Q: What does r²SCAN give for Al₂Au₂Sm in P4/nmm?
A: The 11 component of the elastic stiffness tensor in Voigt notation is 171 GPa, the 12 component of the elastic stiffness tensor in Voigt notation is 64.7 GPa, the 13 component of the elastic stiffness tensor in Voigt notation is 92.8 GPa, the 33 component of the elastic stiffness tensor in Voigt notation is 160 GPa, the 44 component of the elastic stiffness tensor in Voigt notation is 48.7 GPa and the 66 component of the elastic stiffness tensor in Voigt notation is 34.0 GPa.

Q: What does r²SCAN give for Rh₄WMg₃ in I4/mmm?
A: The 11 component of the elastic stiffness tensor in Voigt notation is 303 GPa, the 12 component of the elastic stiffness tensor in Voigt notation is 97.6 GPa, the 13 component of the elastic stiffness tensor in Voigt notation is 110 GPa, the 33 component of the elastic stiffness tensor in Voigt notation is 235 GPa, the 44 component of the elastic stiffness tensor in Voigt notation is 91.9 GPa and the 66 component of the elastic stiffness tensor in Voigt notation is 79.3 GPa.